Calculations on Mo2Nb (Cmcm, orthorhombic) (at 6 GPa) with PBEsol yield a near-Fermi-level density of states (DOS, window half-width ≈ 0.2 eV) of 0.509 states/eV per atom.
In experiments on unstrained Mo (Im-3m), the resistivity is 5.3 μΩ cm (295 K, bulk pure metal). With r2SCAN, we obtain for Mo (Im-3m) (-1.6% biaxial strain in the (110) plane) an intrinsic resistivity at 300 K of 5.1 uOhm cm.
Calculations on Hg3Pb2Te5 (I-4m2, tetragonal) (on the lattice of Cd2Hg3Te5) with r2SCAN yield a calculated bandgap of 0.50 eV.
With MGGAC, we obtain for InScN2 (I4_1/amd, tetragonal) (+1.5% biaxial strain in the (001) plane, other dimensions held) a calculated bandgap of 2.22 eV.
Calculations on Zn3Zr2Ge (Pmm2, orthorhombic) with HSE12s yield a cell volume per atom of 17.2 Å^3/atom.
Calculations on In2BNP2 (Cm, monoclinic) with MACE-MPA-0 (machine-learned potential) yield a G_Hill of 22.13 GPa, a Hill Young's modulus EH of 60.05 GPa, a polycrystalline Poisson's ratio ν (Hill average) of 0.357, a longitudinal sound velocity vl (polycrystalline) of 4.433 km s⁻¹, a polycrystalline shear wave velocity of 2.092 km s⁻¹ and an elastic Debye temperature θD of 270.9 K.
With SCAN0, we obtain for In3CuAs2Se2 (P-4m2, tetragonal) a calculated bandgap of 1.10 eV.
With PBEsol, we obtain for ZnK2RbCsP2 (R3m, rhombohedral) a stiffness matrix element C13 of 9.31 GPa, a stiffness matrix element C33 of 36.53 GPa, a stiffness matrix element C44 of 3.93 GPa, a polycrystalline Poisson's ratio ν (Hill average) of 0.318, a longitudinal sound velocity vl (polycrystalline) of 3.061 km s⁻¹ and a polycrystalline shear wave velocity of 1.580 km s⁻¹.
Calculations on Nb2CSi (Pmn2_1, orthorhombic) with HSE06 yield a calculated bandgap of 0.00 eV.
With PBEsol, we obtain for Ni4Pt (I4/m, tetragonal) (-3% uniaxial strain along [110]) a near-Fermi-level density of states (DOS, window half-width ≈ 0.2 eV) of 1.474 states/eV per atom, a spin polarization near the Fermi level of -71.86 %, a largest atomic spin magnetic moment of 0.673 μ_B, a strain energy per atom of 7.431 meV atom⁻¹ and a uniaxial stress σ (positive in tension) of -6.890 GPa.
Calculations on Al2Ni3PdTi2 (P-4m2, tetragonal) with HSE06 yield a cell volume per atom of 13.1 Å^3/atom.
Calculations on MgIn2PbCl6 (R3) with WC yield a calculated direct band gap of 3.148 eV.
Calculations on Sc2TiNbGe2 (P-4m2) with WC (remark: doubtful: it includes the strain energy of another functional's geometry) yield a heat of formation of -0.74 eV/atom.
When unstrained ZnSe (F-43m) is measured, the band gap is 2.7 eV (bulk). Calculations on zinc-blende ZnSe (F-43m) (+2% biaxial strain in the (110) plane) with LDA yield a calculated bandgap of 1.04 eV.
Calculations on C11b PdTi2 (-0.75% uniaxial strain along [100]) with HSE06 yield a calculated bandgap of 0.00 eV.
Calculations on Ag7Pd (Fm-3m, cubic) with SG4 yield a near-Fermi-level density of states (DOS, window half-width ≈ 0.2 eV) of 0.244 states/eV per atom.
With MACE-MPA-0 (machine-learned potential), we obtain for AlGa3P3Sb (Amm2, orthorhombic) (remark: without LO-TO splitting) an ω_max(Γ) of 385 1/cm.
With HSE06, we obtain for CuInSb (F-43m, cubic) a wavenumber of the lowest-lying optical phonon at the Brillouin zone centre (negative if imaginary) of 99.26 1/cm.
Calculations on PdMo2Nb3 (P4/mmm, tetragonal) with BLYP (remark: doubtful: it includes the strain energy of another functional's geometry) yield a heat of formation of -0.12 eV/atom.
Calculations on RuLiF6 (P312, trigonal) with SevenNet-0 (machine-learned potential) yield a heat of formation of -2.02 eV/atom.
Calculations on SnIn2Rh2 (P-3m1, trigonal) (-3% biaxial strain in the (0001) plane) with HSEsol yield a calculated bandgap of 0.00 eV.
With HSE06+D3(BJ), we obtain for boron monoselenide (R-3m, rhombohedral) (+1.6% biaxial strain in the (0001) plane) a calculated direct band gap of 3.685 eV, a strain energy per atom of 7.005 meV atom⁻¹ and a mean in-plane normal stress in the tension-positive convention of 4.561 GPa.
Calculations on BeCd4Te5 (R3m, rhombohedral) (+2% uniaxial strain along [0001], other dimensions held) with PBEsol (remark: doubtful) yield an average high-frequency dielectric constant of 8.764 and a directionally averaged long-wavelength refractive index of 2.961.
With HSE06, we obtain for TiHfN2O (I4mm, tetragonal) a calculated direct band gap of 2.535 eV.